Computed values

r2SCAN+D3(BJ)-ATM run on monoclinic KAuS₃ (C2/c), (001) surface, film thickness 6.9 Å finished: EA = 2.80 eV
HISS run on orthorhombic MgZn₂Te₃ (C222₁), (110) surface, film thickness 11.8 Å finished: EA = 3.28 eV
HISS run on nickel dioxide (NiO₂), N_{O} center in a sheet, substituted fraction x = 1/24 (remark: doubtful: the cell isn't fully relaxed) finished: EA = 7.25 eV
HSE06 hybrid DFT run on Ca2Au2PSb (P3m1), (11-20) surface, 4.4 Å film finished: EA = 2.78 eV
r2SCAN meta-GGA run on molybdenum ditelluride (MoTe₂), Al_{Mo} center in a sheet, 6.25% Al-doped finished: EA = 4.57 eV
r2SCAN+rVV10 run on monoclinic ordered Mg₀.₅Cd₀.₂₅Zn₀.₂₅O (Cm), (010) surface, film thickness 5.0 Å finished: EA = 3.57 eV
DFT-LDA run on monoclinic Ga₂AlP₃ (C2), (100) surface, film thickness 11.6 Å finished: EA = 4.48 eV
r2SCAN meta-GGA run on orthorhombic Cu₂SiS₃ (Fdd2), (010) surface, film thickness 11.0 Å finished: EA = 4.40 eV
HISS+SOC run on orthorhombic InGaNAs (Pmc2₁), (110) surface, film thickness 16.4 Å finished: EA = 4.45 eV
WC run on monoclinic InGa₂P₃ (C2), (100) surface, film thickness 11.8 Å finished: EA = 3.92 eV
r2SCAN+D3(BJ)-ATM+SOC run on monoclinic potassium dichloroiodate (KICl₂) (C2/c), (001) surface, film thickness 4.3 Å finished: EA = 3.76 eV
r2SCAN+D4 run on monoclinic ordered Cd₀.₇₅Hg₀.₂₅S₀.₇₅Se₀.₂₅ (Cm), (010) surface, film thickness 4.2 Å finished: EA = 3.77 eV
HSE06 hybrid DFT run on InSnSe₃, two-dimensional crystal finished: EA = 4.62 eV
HSE06 hybrid DFT run on orthorhombic KCd₂F₅ (Immm), (100) surface, film thickness 3.5 Å finished: EA = 2.67 eV
HSE12 run on Al5NP3As (Imm2), (010) surface, 7.5 Å film finished: EA = 3.82 eV
HSE06 hybrid DFT run on orthorhombic yttrium tantalate (YTaO₄) (Pmn2₁), (100) surface, film thickness 8.9 Å finished: EA = 1.42 eV
r2SCAN+D3(BJ) run on orthorhombic CdVO₃ (Pnma), (100) surface, film thickness 21.4 Å finished: EA = 3.50 eV
r2SCAN+rVV10 run on monoclinic CaBi₂O₄ (C2/m), (001) surface, film thickness 6.1 Å finished: EA = 3.08 eV
HSE06 hybrid DFT run on Rb2UO4 (I4/mmm), (100) surface, 6.5 Å film finished: EA = 1.77 eV
vdW-DF2 run on rhombohedral chromium triiodide (CrI₃) (R-3), two-dimensional crystal, 2 ML finished: EA = 4.73 eV
HSE06 hybrid DFT run on orthorhombic BaMgSi (Pnma), (010) surface, film thickness 11.9 Å finished: EA = 2.69 eV
DFT (PBEsol) run on monoclinic Ni₂PtF₈ (C2/m), (001) surface, film thickness 8.3 Å (remark: not the ground state) finished: EA = 6.18 eV
r2SCAN meta-GGA run on rhombohedral ordered Mg₀.₅Zn₀.₅S₀.₅Se₀.₅ (R3m), (11-20) surface, film thickness 6.0 Å finished: EA = 3.08 eV
DFT-LDA run on TlGaSe2 (I4/mcm), (100) surface, 8.0 Å film finished: EA = 5.27 eV